Simulation summary

Task: estimate the HSE06@PBE result for the (010) Al$_2$As$_2$GaP surface (Cm) (slab thickness = 4.0 Å).
Answer: electron affinity χ 3.36 eV

Task: estimate the PBEsol result for a neutral O vacancy (next to 3 Mg and 1 Ti) in inverse spinel Mg2TiO4 (Imma) (28-atom cell) (remark: doubtful: the moment doesn't fit the electron count, so bands are partly filled on this k-mesh).
Answer: total magnetization of the cell 0.619 Bohr magnetons and largest local magnetic moment (spin contribution) 0.220 Bohr magnetons

Task: estimate the PBEsol result for Mn substituting for Cu in Cu2O (Pn-3m) (1 in 32) (remark: doubtful: the moment doesn't fit the electron count, so bands are partly filled on this k-mesh).
Answer: total magnetization of the cell 4.242 Bohr magnetons and largest local magnetic moment (spin contribution) 3.216 Bohr magnetons

Task: estimate the r2SCAN+rVV10 result for the (0001) quartz-type GeO$_2$ surface (slab thickness = 7.7 Å).
Answer: calculated minimum direct band gap 3.073 eV
Experiment gives bulk GeO2 (hexagonal, quartz type, P3121) a band gap of 6.6 eV.

Task: estimate the PBE result for CaF2-type AuIn$_2$.
Answer: unit-cell edge length a 6.685 Å, density ρ 9.485 g/cc, average distance from each atom to its closest neighbor 2.895 Å and separation of the closest pair of atoms 2.895 Å
Experimentally, it has a = 6.51 Å (CaF2 type) and a density of 10.3 g/cm³.

Task: estimate the r2SCAN result for the (11-20) GaIn$_2$SeTe$_2$ surface (P3m1) (slab thickness = 4.2 Å).
Answer: work function Φ 4.62 eV

Q: What does PBE give for the (100) AgLiS surface (Cmcm) (slab thickness = 4.5 Å)?
A: The ionisation energy is 5.41 eV.

Q: What does r2SCAN+rVV10 give for a sheet of ordered W$_{0.5}$Mo$_{0.5}$O$_3$ (Pm) (1L) (remark: doubtful: it includes the strain energy of another functional's geometry)?
A: The ΔH$_f$ is -2.13 eV atom⁻¹.

Task: estimate the PBE result for the (110) AgNi surface (Pm-3m) (slab thickness = 17.0 Å).
Answer: mean density of states in a window of roughly ±0.2 eV centred on E$_F$ 1.346 states/eV per atom, spin polarization near E$_F$ -68.87 % and largest local magnetic moment (spin contribution) 0.499 Bohr magnetons

Q: What does PBE+D3(BJ) give for a sheet of As$_2$O$_3$ (P2$_1$/c) (1L)?
A: The electron affinity χ is 2.28 eV.

Q: What does vdW-DF-C09 give for neutral indium on the gold site ($\mathrm{In_{Au}}$) (next to 3 Ag, 6 Au and 2 In) in AgAu$_3$In (P3m1) (supercell size: 30 atoms, reference: pure elements) (remark: doubtful: it includes the strain energy of another functional's geometry)?
A: The E$_f$ is -0.17 eV.

Task: estimate the PBE result for the neutral tungsten vacancy ($\mathrm{V_{W}}$) in hexagonal O$_3$W (P6/mmm) (simulation box of 24 atoms) (remark: doubtful: the moment doesn't fit the electron count, so bands are partly filled on this k-mesh).
Answer: total magnetization of the cell 2.666 Bohr magnetons and largest local magnetic moment (spin contribution) 0.378 Bohr magnetons